* GeMoSi (space group #107): DFT-r2SCAN density of electronic states g(E) within roughly 0.2 eV on either side of the Fermi level 0.086 states/eV per atom
* Pd₃Si₃TaTi₂ (space group #38): DFT-PBE density of electronic states g(E) within roughly 0.2 eV on either side of the Fermi level 0.491 states/eV per atom
* Cl₃Cs₂Cu₂I₃ (space group #8): LAK density of electronic states g(E) within roughly 0.2 eV on either side of the Fermi level 0.273 states/eV per atom, spin polarization ratio near the Fermi energy -35.56 %, largest on-site spin moment 0.475 μ_B
* WHfCAl (space group R3m): DFT (LDA) density of electronic states g(E) within roughly 0.2 eV on either side of the Fermi level 0.449 states/eV per atom, mean Fermi speed 3.965 10⁵ m/s
* body-centered cubic rubidium: DFT (LDA) density of electronic states g(E) within roughly 0.2 eV on either side of the Fermi level 0.807 states/eV per atom, mean Fermi speed 7.385 10⁵ m/s, polycrystalline shear modulus in the Voigt-Reuss-Hill approximation 2.29 GPa, polycrystalline Young's modulus (Hill) 6.19 GPa, elastic tensor component C11 8.69 GPa, elastic tensor component C12 6.27 GPa [experiment: shear modulus 0.912 GPa (bcc (A2)), Young's modulus 2.35 GPa (bcc, 300 K, annealed), C11 2.96 GPa (bcc), C12 2.5 GPa (bcc, 298 K)]
* SrNb2C2 (space group P2/m), +2% biaxial strain in the (010) plane: DFT-PBEsol density of electronic states g(E) within roughly 0.2 eV on either side of the Fermi level 0.675 states/eV per atom, energy relative to the unstrained structure 10.38 meV atom⁻¹, avg. in-plane stress (+ = tension) 4.755 GPa
* TiTaRuCo (space group P4mm), +3% biaxial strain in the (110) plane: DFT-PBE (remark: doubtful) density of electronic states g(E) within roughly 0.2 eV on either side of the Fermi level 0.729 states/eV per atom, largest on-site spin moment 1.321 μ_B, energy relative to the unstrained structure 23.74 meV atom⁻¹
* Ag₂In₄Sn (space group #107), +2.4% isotropic strain within the (100) plane: DFT-PBEsol density of electronic states g(E) within roughly 0.2 eV on either side of the Fermi level 0.443 states/eV per atom, energy relative to the unstrained structure 5.733 meV atom⁻¹, avg. in-plane stress (+ = tension) 1.608 GPa